DFT results

a-C:H with a hydrogen content of 36 at.% (simulation cell C96H54), one NO molecule by r²SCAN+rVV10 (remark: not checked against measurements; the glass is a bond-switching model; the search can miss sites where the gas takes an electron or reacts; in some cells a lower path may be missing, or the barrier is only a lower bound for its path, or the gas reacts beyond the saddle) → median activation energy of permeability for 5 model cells (peak of the lowest-barrier path across the glass, gas-phase reference) 1.21 eV, ZPE-corrected Ea for permeation (energy maximum on the lowest-barrier route through the amorphous solid, relative to the free gaseous permeant, median of 5 cells) 1.27 eV, median of ETS − E_min for diffusion over 5 cells (TS: highest point of the easiest path through the glass, min: lowest-energy site) 1.34 eV, migration energy Em including zero-point energy (highest point of the easiest path across the glass, relative to the most stable site, 5-cell median) 1.35 eV
organosilicate glass (SiCOH) with 25% of its bridges as Si-CH2-Si (Si32C16O48H32 model), one HF molecule, one cell's bottleneck, ring composition 9 Si, 3 C, 6 O, center 1.52 Å from the nearest unperturbed host atom, shortest guest–host distance 2.17 Å (F–H) by r²SCAN on r²SCAN+rVV10 geometries (remark: not checked against measurements; the glass is a bond-switching model) → permeation activation energy EP (maximum along the most favorable pathway through the glass, measured from the free gas) -0.02 eV, overall diffusion barrier along the optimal minimum-energy path (MEP) through the glass, referenced to the lowest-energy site 0.45 eV
Ta2O5 (amorphous), one He atom, in the ring of 6 Ta and 6 O forming one cell's limiting constriction, whose centre lies 1.83 Å from the nearest atom of the undistorted network, shortest contact 2.04 Å for He···O by PBE0-D3(BJ) on r²SCAN+rVV10 geometries (remark: not checked against measurements; a learned potential made the glass) → permeation activation energy EP (maximum along the most favorable pathway through the glass, measured from the free gas) 0.97 eV, overall diffusion barrier along the optimal minimum-energy path (MEP) through the glass, referenced to the lowest-energy site 1.04 eV
F-doped silicon oxide (SiOF) with 7 at.% F (amorphous Si36F8O68 model), one Ar atom, in the ring of 7 Si and 7 O forming one cell's limiting constriction, whose centre lies 2.01 Å from the nearest atom of the undistorted network, shortest contact 2.72 Å for Ar···O by rev-vdW-DF2 on r²SCAN+rVV10 geometries (remark: not checked against measurements; the glass is a bond-switching model) → permeation activation energy EP (maximum along the most favorable pathway through the glass, measured from the free gas) 0.85 eV, overall diffusion barrier along the optimal minimum-energy path (MEP) through the glass, referenced to the lowest-energy site 1.11 eV
non-crystalline sp² BN, one HF molecule, bottleneck geometry for a single cell: centre to nearest atom of the empty glass 1.84 Å, shortest guest–glass separation H···N 1.88 Å by r²SCAN on r²SCAN+rVV10 geometries (remark: not checked against measurements; the glass is a bond-switching model; for the intact gas, which may also react with the glass; the gas reacts beyond the saddle) → permeation activation energy EP (maximum along the most favorable pathway through the glass, measured from the free gas) 2.47 eV, overall diffusion barrier along the optimal minimum-energy path (MEP) through the glass, referenced to the lowest-energy site 2.91 eV
densified a-SiO2, one triplet O2 molecule, diffusion bottleneck in a single cell, Si10O10 ring, centred 1.96 Å from the closest atom of the pristine glass, closest O···O contact 2.38 Å by r²SCAN+rVV10 (remark: not checked against measurements; the glass is a bond-switching model; the search can miss sites where the gas takes an electron or reacts) → permeation activation energy EP (maximum along the most favorable pathway through the glass, measured from the free gas) 0.94 eV, overall diffusion barrier along the optimal minimum-energy path (MEP) through the glass, referenced to the lowest-energy site 1.26 eV, zero-point contribution to the permeation barrier 0.05 eV
amorphous SiO2 with one OH group to six Si (modelled as Si36O75H6), one HF molecule, at one cell's bottleneck, in a ring of 13 Si and 13 O atoms, centred 2.08 Å from the nearest atom of the undisturbed glass, closest contact H to O 1.59 Å by r²SCAN on r²SCAN+rVV10 geometries (remark: not checked against measurements; the glass is a bond-switching model) → permeation activation energy EP (maximum along the most favorable pathway through the glass, measured from the free gas) 0.10 eV, overall diffusion barrier along the optimal minimum-energy path (MEP) through the glass, referenced to the lowest-energy site 0.63 eV
Si4O5N2 (amorphous), one He atom, bottleneck geometry for a single cell: centre to nearest atom of the empty glass 1.98 Å, ring composition 8 Si, 3 N and 5 O, shortest guest–glass separation He···O 2.21 Å by PBE0-D3(BJ) on r²SCAN+rVV10 geometries (remark: not checked against measurements; a learned potential made the glass) → permeation activation energy EP (maximum along the most favorable pathway through the glass, measured from the free gas) 0.46 eV, overall diffusion barrier along the optimal minimum-energy path (MEP) through the glass, referenced to the lowest-energy site 0.49 eV
borophosphosilicate glass with three B and two P to 14 Si (modelled as Si28B6P4O75), one H2 molecule by PBE0-D3(BJ) on r²SCAN+rVV10 geometries (remark: not checked against measurements; the glass is a bond-switching model; in some cells one of the path's saddles is unconfirmed, so the barrier may be too low) → median activation energy of permeability for 5 model cells (peak of the lowest-barrier path across the glass, gas-phase reference) 0.23 eV, median of ETS − E_min for diffusion over 5 cells (TS: highest point of the easiest path through the glass, min: lowest-energy site) 0.38 eV
hydrogenated amorphous silicon carbide (SiC:H) with 42% H (modelled as Si40C44H60), one NH3 molecule, at one cell's bottleneck, centred 1.47 Å from the nearest atom of the undisturbed glass, closest contact H to H 1.69 Å by PBE0-D3(BJ) on r²SCAN+rVV10 geometries (remark: not checked against measurements; the glass is a bond-switching model; a lower path may be missing) → permeation activation energy EP (maximum along the most favorable pathway through the glass, measured from the free gas) 0.77 eV, overall diffusion barrier along the optimal minimum-energy path (MEP) through the glass, referenced to the lowest-energy site 1.21 eV
a-SiCN:H with 39 at.% H (modeled as Si36N22C28H54), one HF molecule, at the diffusion bottleneck of one model cell, within a ring of 13 silicon, 10 carbon and 3 nitrogen atoms, centred 2 Å from the nearest atom of the undistorted glass, with a closest contact of 1.58 Å between H and H by r²SCAN+rVV10 (remark: not checked against measurements; the glass is a bond-switching model; for the intact gas, which may also react with the glass) → permeation activation energy EP (maximum along the most favorable pathway through the glass, measured from the free gas) 0.00 eV, overall diffusion barrier along the optimal minimum-energy path (MEP) through the glass, referenced to the lowest-energy site 0.79 eV, zero-point contribution to the permeation barrier 0.05 eV
porous organosilicate glass (SiCOH) with two methyl groups to three Si (modelled as Si27C18O45H54), one He atom by r²SCAN+rVV10 (remark: not checked against measurements; the glass is a bond-switching model; in some cells the top is approximate, as no saddle converged) → median activation energy of permeability for 5 model cells (peak of the lowest-barrier path across the glass, gas-phase reference) -0.01 eV, ZPE-corrected Ea for permeation (energy maximum on the lowest-barrier route through the amorphous solid, relative to the free gaseous permeant, median of 5 cells) 0.00 eV, median of ETS − E_min for diffusion over 5 cells (TS: highest point of the easiest path through the glass, min: lowest-energy site) 0.02 eV, migration energy Em including zero-point energy (highest point of the easiest path across the glass, relative to the most stable site, 5-cell median) 0.01 eV
ZrSiO4 (amorphous), one He atom, bottleneck geometry for a single cell: centre to nearest atom of the empty glass 1.59 Å, ring composition 3 Zr, 4 Si and 7 O, shortest guest–glass separation He···O 2.08 Å by r²SCAN on r²SCAN+rVV10 geometries (remark: the same calculation in r2SCAN+rVV10 missed its lab check on average over such films; a learned potential made the glass) → permeation activation energy EP (maximum along the most favorable pathway through the glass, measured from the free gas) 0.95 eV, overall diffusion barrier along the optimal minimum-energy path (MEP) through the glass, referenced to the lowest-energy site 0.94 eV
Si44N62H26 supercell representing amorphous SiN:H with 20 at% H, one CH4 molecule, one supercell's bottleneck, ring window of 6 Si + 6 N atoms, centered 1.58 Å from the nearest atom of the guest-free host, minimum contact distance d(H–H) = 1.75 Å by rev-vdW-DF2 on r²SCAN+rVV10 geometries (remark: not checked against measurements; the glass is a bond-switching model) → permeation activation energy EP (maximum along the most favorable pathway through the glass, measured from the free gas) 4.18 eV, overall diffusion barrier along the optimal minimum-energy path (MEP) through the glass, referenced to the lowest-energy site 3.54 eV
HfSiO4 (amorphous), one H2O molecule, bottleneck geometry for a single cell: centre to nearest atom of the empty glass 1.93 Å, shortest guest–glass separation H···O 1.71 Å by PBE0-D3(BJ) on r²SCAN+rVV10 geometries (remark: not checked against measurements; a learned potential made the glass; for the intact gas, which may also react with the glass; the gas only turns or shifts at the saddle; the barrier is only a lower bound for its path) → permeation activation energy EP (maximum along the most favorable pathway through the glass, measured from the free gas) 0.80 eV, overall diffusion barrier along the optimal minimum-energy path (MEP) through the glass, referenced to the lowest-energy site 2.48 eV
amorphous SiOCN with 11 at.% H (Si40O40N18C10H14 model), one triplet O2 molecule, at one cell's bottleneck, in a ring of 9 Si, 2 C, 4 N and 3 O atoms, centred 1.97 Å from the nearest atom of the undisturbed glass, closest contact O to H 2.37 Å by r²SCAN on r²SCAN+rVV10 geometries (remark: not checked against measurements; the glass is a bond-switching model; the search can miss sites where the gas takes an electron or reacts) → permeation activation energy EP (maximum along the most favorable pathway through the glass, measured from the free gas) 0.98 eV, overall diffusion barrier along the optimal minimum-energy path (MEP) through the glass, referenced to the lowest-energy site 1.10 eV
amorphous SiBCN with 8% H (modelled as Si28B24N54C8H10), one CH4 molecule, at one cell's bottleneck, in a ring of 8 Si, 3 B and 11 N atoms, centred 1.61 Å from the nearest atom of the undisturbed glass, closest contact H to H 1.89 Å by r²SCAN+rVV10 (remark: not checked against measurements; the glass is a bond-switching model; for the intact gas, which may also react with the glass) → permeation activation energy EP (maximum along the most favorable pathway through the glass, measured from the free gas) 1.95 eV, zero-point contribution to the permeation barrier 0.15 eV
Nb2O5 (amorphous), one Ne atom, in the ring of 6 Nb and 6 O forming one cell's limiting constriction, whose centre lies 2.04 Å from the nearest atom of the undistorted network, shortest contact 2.56 Å for Ne···O by r²SCAN+rVV10 (remark: not checked against measurements; a learned potential made the glass; bonds of the glass change) → permeation activation energy EP (maximum along the most favorable pathway through the glass, measured from the free gas) 0.18 eV, overall diffusion barrier along the optimal minimum-energy path (MEP) through the glass, referenced to the lowest-energy site 0.33 eV, zero-point contribution to the permeation barrier 0.02 eV
phosphosilicate glass (PSG) with P:Si = 1:8 (Si32P4O74 model), one NH3 molecule by r²SCAN+rVV10 (remark: not checked against measurements; the glass is a bond-switching model; in some cells a lower path may be missing) → median activation energy of permeability for 5 model cells (peak of the lowest-barrier path across the glass, gas-phase reference) 0.12 eV, ZPE-corrected Ea for permeation (energy maximum on the lowest-barrier route through the amorphous solid, relative to the free gaseous permeant, median of 5 cells) 0.25 eV, median of ETS − E_min for diffusion over 5 cells (TS: highest point of the easiest path through the glass, min: lowest-energy site) 1.01 eV, migration energy Em including zero-point energy (highest point of the easiest path across the glass, relative to the most stable site, 5-cell median) 0.94 eV
amorphous carbon-doped silicon oxide (SiCOH) with a methyl/Si molar ratio of one third (represented by Si30C10O55H30), one Xe atom, bottleneck geometry for a single cell: centre to nearest atom of the empty glass 1.5 Å, shortest guest–glass separation Xe···H 2.81 Å by PBE0-D3(BJ) on r²SCAN+rVV10 geometries (remark: not checked against measurements; the glass is a bond-switching model) → permeation activation energy EP (maximum along the most favorable pathway through the glass, measured from the free gas) 1.06 eV, overall diffusion barrier along the optimal minimum-energy path (MEP) through the glass, referenced to the lowest-energy site 1.36 eV
Si2N2O (amorphous), one triplet O2 molecule, site: one cell's bottleneck, ring: 5 Si, 4 N, 1 O, center to nearest atom of undisturbed glass: 1.9 Å, shortest contact: O–O 2.20 Å by rev-vdW-DF2 on r²SCAN+rVV10 geometries (remark: not checked against measurements; a learned potential made the glass; the search can miss sites where the gas takes an electron or reacts; for the intact gas, which may also react with the glass; the gas is partly an ion, which semilocal DFT favours) → permeation activation energy EP (maximum along the most favorable pathway through the glass, measured from the free gas) 3.56 eV, overall diffusion barrier along the optimal minimum-energy path (MEP) through the glass, referenced to the lowest-energy site 3.46 eV
TiO2 (amorphous), one He atom, in the ring of 5 Ti and 5 O forming one cell's limiting constriction, whose centre lies 1.63 Å from the nearest atom of the undistorted network, shortest contact 2.17 Å for He···O by r²SCAN+rVV10 (remark: not checked against measurements; a learned potential made the glass; bonds of the glass change) → permeation activation energy EP (maximum along the most favorable pathway through the glass, measured from the free gas) 0.94 eV, overall diffusion barrier along the optimal minimum-energy path (MEP) through the glass, referenced to the lowest-energy site 0.92 eV, zero-point contribution to the permeation barrier 0.06 eV
low-k organosilicate glass (SiCOH) with a 1:1 CH3:Si ratio (Si22C22O33H66 supercell), one CO2 molecule by r²SCAN+rVV10 (remark: not checked against measurements; the glass is a bond-switching model; in some cells a lower path may be missing, or one of the path's saddles is unconfirmed, so the barrier may be too low, or the gas only turns or shifts at the saddle) → median activation energy of permeability for 5 model cells (peak of the lowest-barrier path across the glass, gas-phase reference) 0.01 eV, ZPE-corrected Ea for permeation (energy maximum on the lowest-barrier route through the amorphous solid, relative to the free gaseous permeant, median of 5 cells) 0.03 eV, median of ETS − E_min for diffusion over 5 cells (TS: highest point of the easiest path through the glass, min: lowest-energy site) 0.42 eV, migration energy Em including zero-point energy (highest point of the easiest path across the glass, relative to the most stable site, 5-cell median) 0.41 eV
amorphous Si-O-C network in which 9% of the atoms are C and none are H (model stoichiometry Si42C10O64), one triplet O2 molecule, site: one cell's bottleneck, ring: 10 Si, 1 C, 9 O, center to nearest atom of undisturbed glass: 2.35 Å, shortest contact: O–O 2.49 Å by PBE0-D3(BJ) on r²SCAN+rVV10 geometries (remark: not checked against measurements; the glass is a bond-switching model; the search can miss sites where the gas takes an electron or reacts) → permeation activation energy EP (maximum along the most favorable pathway through the glass, measured from the free gas) 0.43 eV, overall diffusion barrier along the optimal minimum-energy path (MEP) through the glass, referenced to the lowest-energy site 0.67 eV